Simulation summary

r2SCAN+rVV10 predicts that a freestanding ZrO2 membrane with (011) faces and 8 cation layers, derived from the polar oIII polymorph (Pca2_1) (c as the polar axis, 1×2 slab, 1 O²⁻ removed from the negative side and placed on the positive side in each 76 Å² cell) (remark: not checked against measurements) has a mean cation–O bond length for 2-coordinate O on the positively polarized surface of 2.02 angstrom, a ⟨q_Bader⟩ of O_2c at the positive polar surface of -1.29 e, a mean cation–O bond length for 3-coordinate O on the positively polarized surface of 2.15 angstrom and a ⟨q_Bader⟩ of O_3c at the positive polar surface of -1.31 e.

r2SCAN+rVV10 gives a free-standing (010) film of 3 cation layers cut from polar orthorhombic (Pca21) HfO2 (polar axis c, bare) (remark: not checked against measurements; it may have no barrier to the lower form; only metastable) a mean d(M–O_2c) on the higher-E_vac face of 2.05 angstrom, an avg. O Bader charge (bound to 2 cations, higher-E_vac face) of -1.28 e, a mean d(M–O_3c) on the higher-E_vac face of 2.10 angstrom and an avg. O Bader charge (bound to 3 cations, higher-E_vac face) of -1.29 e.

r2SCAN+rVV10 predicts that a free-standing (001) film of 6 cation layers cut from tetragonal (P42/nmc) Hf0.5Zr0.5O2 (indexed on a 3.6 × 3.6 × 5.2 Å cell, Hf and Zr in alternate planes, with 1 H2O taken up on each face per 26 Å² cell) (remark: not checked against measurements; the film left that phase as it relaxed, and what it became depends on the search; sensitive to the arrangement of H) has a ⟨dM–O⟩ for μ_2-O at the lower-E_vac surface of 2.00 angstrom, an average Bader charge of 2-fold cation-coordinated oxygen at the lower-vacuum-level surface of -1.24 e, a ⟨dM–O⟩ for μ_3-O at the lower-E_vac surface of 2.14 angstrom, an average Bader charge of 3-fold cation-coordinated oxygen at the lower-vacuum-level surface of -1.35 e, a mean bond distance of OH bridging 2 cations on the side with the lower vacuum level of 2.16 angstrom and an average partial charge (Bader) on OH attached to 2 cations on the face where the vacuum level is lower of -0.68 e.

r2SCAN+rVV10 predicts that a substrate-free film of 4 cation layers cut parallel to (100) from crystalline SnO2 of the α-PbO2 structure type (Pbcn) (indices defined for lattice constants 4.7, 5.7, 5.2 Å, nothing adsorbed) (remark: not checked against measurements) has a mean bond length of surface oxygen with 2 cation neighbours of 1.98 angstrom, an average Bader charge on surface O atoms bonded to 2 cations of -1.15 e, a mean bond length of surface oxygen with 3 cation neighbours of 2.04 angstrom and an average Bader charge on surface O atoms bonded to 3 cations of -1.29 e.